r2SCAN + spin-orbit coupling predicts that RbSnAs (space group P63mc) has a valence-band spin-splitting energy of 64 meV, a conduction-electron spin splitting of 17 meV and a conduction band spin splitting parameter α$_c$ of 0.72 eV Å.
r²SCAN gives Sr$_2$Ag$_2$RuO$_6$ (space group C2/m) a net spin moment of 0.18 μB per atom.